With DFT-PBEsol, we obtain for InGa2B2P5 in R3m (remark: without LO-TO splitting) a highest phonon wavenumber at q = 0 (without LO–TO splitting) of 718 cm^-1.